Computed values

Ac₂Ni₂In (Cmmm, no. 65); DFT (r2SCAN); states at the Fermi level 0.66 per eV per atom
SrRh₂InSi (P4/nmm, no. 129); DFT (r2SCAN); states at the Fermi level 0.39 per eV per atom
Ba₈Rh₃RuO₁₆ (I4/mmm, no. 139); DFT (r2SCAN); states at the Fermi level 0.28 per eV per atom
BaCa₂Ag₆ (P6/mmm, no. 191); DFT (r2SCAN); states at the Fermi level 0.40 per eV per atom